First-principles data

According to r2SCAN+SOC, the AlSi₂Y (101̄1) surface [P3̄m1, #164] (10.1 Å thick film) has a D(E) averaged from about 0.2 eV below to about 0.2 eV above E_F of 0.442 states/eV per atom.

According to vdW-DF, the (110) surface of Co4ZnAl5 [P4/mmm] (6.0 Å film) has a D(E) averaged from about 0.2 eV below to about 0.2 eV above E_F of 0.748 states/eV per atom.

At the r2SCAN+rVV10 level, the (110) surface of RhCo [I41/amd] (5.1 Å film) shows a D(E) averaged from about 0.2 eV below to about 0.2 eV above E_F of 0.754 states/eV per atom and a highest spin moment of any atom of 2.246 Bohr magnetons.

According to DFT-HSE06, the CrPd₄ (110) surface [I4/m, #87] (4.3 Å thick film) (remark: not the ground state) has a D(E) averaged from about 0.2 eV below to about 0.2 eV above E_F of 0.324 states/eV per atom, a spin polarization near the Fermi level of 55.90 % and a highest spin moment of any atom of 3.585 Bohr magnetons.

According to DFT-PBEsol, the BiSc₅Te₄ (010) surface [Immm, #71] (5.8 Å thick film) has a D(E) averaged from about 0.2 eV below to about 0.2 eV above E_F of 0.790 states/eV per atom.

According to DFT-HSE06, the AsPdRu (110) surface [F4̄3m, #216] (6.1 Å thick film) has a D(E) averaged from about 0.2 eV below to about 0.2 eV above E_F of 0.350 states/eV per atom.

According to DFT-PBEsol, the BaGaMgSn₂ (100) surface [I4̄m2, #119] (9.4 Å thick film) has a D(E) averaged from about 0.2 eV below to about 0.2 eV above E_F of 0.465 states/eV per atom.

At the DFT-HSE06 level, the Ge₃Mo₂Si (010) surface [Cm, #8] (8.2 Å thick film) shows a D(E) averaged from about 0.2 eV below to about 0.2 eV above E_F of 0.540 states/eV per atom.

According to DFT-HSE06, AlPdTiZn [F4̄3m, #216] has a D(E) averaged from about 0.2 eV below to about 0.2 eV above E_F of 0.372 states/eV per atom and a Fermi-surface average of v_F of 5.538 10⁵ m/s.

At the optPBE-vdW level, CoCu₃Ti₄ [I4mm, #107] shows a D(E) averaged from about 0.2 eV below to about 0.2 eV above E_F of 0.803 states/eV per atom.

According to DFT (LDA), a (110) film of Al₃MnNi₂ (approx. thickness 8 Å, Ga instead of the outermost Al) has a D(E) averaged from about 0.2 eV below to about 0.2 eV above E_F of 0.468 states/eV per atom, a spin polarization near the Fermi level of -8.10 % and a highest spin moment of any atom of 3.398 Bohr magnetons.

At the OFR2 level, NpS [Fm3̄m, #225] shows a D(E) averaged from about 0.2 eV below to about 0.2 eV above E_F of 1.937 states/eV per atom, a Fermi-surface average of v_F of 1.485 10⁵ m/s, a spin polarization near the Fermi level of 65.88 % and a highest spin moment of any atom of 3.508 Bohr magnetons. In the lab, it shows an ordered moment of 0.9 μB (NaCl type, for Np).

At the DFT (LDA) level, the (110) surface of Nb3In [P4/mmm] (4.8 Å film) shows a D(E) averaged from about 0.2 eV below to about 0.2 eV above E_F of 1.362 states/eV per atom.

According to DFT-r2SCAN, LiRaAgAs2 [I-4m2] has a D(E) averaged from about 0.2 eV below to about 0.2 eV above E_F of 0.116 states/eV per atom.

According to MS-PBEl, the NiSc₃Zn₂ (010) surface [Cmmm, #65] (13.7 Å thick film) (remark: doubtful) has a D(E) averaged from about 0.2 eV below to about 0.2 eV above E_F of 0.744 states/eV per atom.

At the DFT-HSE06 level, the Nb₈Ta (100) surface [I4/mmm, #139] (14.7 Å thick film) shows a D(E) averaged from about 0.2 eV below to about 0.2 eV above E_F of 0.859 states/eV per atom.